Simulation summary

[r²SCAN] Zn₉Cu₂Ba (I4₁/amd): coherence length ξ of the defect-free superconductor calculated with the r2SCAN functional = 5298 nm, clean-limit London penetration depth (r2SCAN) = 60 nm, λ⟨ω²⟩ (r2SCAN) = 77 meV², logarithmic moment ω_log of the Eliashberg spectral function at the r2SCAN level = 12.8 meV
[r²SCAN] nickel monotelluride (R-3m): magnetic moment per atom = 0.0 μB per atom